compound, space group, functional, result
CuTcO₄Br, P-1, r2SCAN meta-GGA, volume 17.3 Å³ per atom
InTa4Te6Se2, Imm2, r²SCAN+rVV10, hole mass (along b) 1.9 m_e; hole mass (along c) 3.9 m_e; hole mass (along a) 32 m_e
Ta₆NbMo₅, Cmmm, r2SCAN meta-GGA, mean Bader charge (Ta) 0.46 e; mean Bader charge (Nb) 0.21 e; mean Bader charge (Mo) -0.59 e
LaAuSb₂, P4/nmm, r²SCAN+rVV10, "electrons per atom (filled shells, Sb 5s) 1.6; band centre from the Fermi level (filled shells, Sb 5s) -9.27 eV; electrons per atom (filled shells, Sb 5p) 3.4; band centre from the Fermi level (filled shells, Sb 5p) -2.70 eV"